At the GGA-PBEsol level, a single copper adatom on two pseudomorphic layers of Ni on Cu(100) (remark: the same calculation in r2SCAN+rVV10 missed its lab check on metal adatoms; the added element's arrangement is assumed) shows an adatom binding energy relative to the free atom (negative = bound) of -3.728 eV.

According to RPBE, a single Co adatom on 1 ML pseudomorphic Au/Ru(0001) (remark: the same calculation in r2SCAN+rVV10 missed its lab check on metal adatoms; the added element's arrangement is assumed) has an adatom binding energy relative to the free atom (negative = bound) of -2.103 eV.